Computed values

1. Ag₉F₄₂Lu₁₁ (P4/m, No. 83): hybrid DFT (HSE06) magnetic moment per atom 0.00 μB per atom